Task: estimate the B3LYP-D4/C-PCM with no outer waters result for [Ru(C2H4NO2)3](aq) (octahedral, doublet, ligand bound by 3 amine N and 3 carboxyl O; ligand, in any protonation state: glycinate).
Answer: shortest distance from Ru to a coordinated carboxyl O atom 2.008 Å, longest bond distance between Ru and a carboxyl O of the ligand 2.052 Å and length of the bond between Ru and the amine N of the ligand 2.113 Å